DFT results

Calculations on Y2S3 (Pnma) with r2SCAN yield a vib. free energy (50 K) of 37 meV per atom, a vib. free energy (100 K) of 34 meV per atom, a vib. free energy (200 K) of 20 meV per atom, a vib. free energy (298 K) of -6 meV per atom, a vib. free energy (600 K) of -125 meV per atom and a vib. free energy (1000 K) of -342 meV per atom. With r2SCAN+SOC, we obtain for conduction-band electrons in NiN2Se2 (C2/m) (remark: The undoped crystal's own electrons and holes change the coefficient by 10 μV/K or more up to 10²⁰ per cm³ at 300 K, up to 10²¹ at 600 K and up to 10²¹ at 900 K, and the second set's often at heavier doping and lower temperature too. Those values hang on the gap, and on giving electrons and holes the same relaxation time. r2SCAN usually makes a gap too narrow. HSE06 gives these bands a gap of 0.30 eV) a thermopower S with 1e+18 carriers/cm³ at 300 K of -51 μV K⁻¹, a thermopower S with 1e+19 carriers/cm³ at 300 K of -74 μV K⁻¹, a thermopower S with 1e+20 carriers/cm³ at 300 K of -195 μV K⁻¹ and a thermopower S with 1e+21 carriers/cm³ at 300 K of -117 μV K⁻¹. With HSE06+SOC, we obtain for electrons in Mg2Mo3O8 (P63mc) (remark: The electrons are so heavy that they may hop rather than move in bands, which the calculation assumes) a thermopower S with 1e+18 carriers/cm³ at 600 K of -827 μV K⁻¹, a thermopower S with 1e+19 carriers/cm³ at 600 K of -628 μV K⁻¹, a thermopower S with 1e+20 carriers/cm³ at 600 K of -430 μV K⁻¹ and a thermopower S with 1e+21 carriers/cm³ at 600 K of -228 μV K⁻¹. With r2SCAN, we obtain for β-NaFeO2-type cadmium germanium nitride an average static dielectric constant of 11.3, a mean polar optical phonon energy of 72 meV and an average phonon energy ⟨ħω⟩ of 47 meV.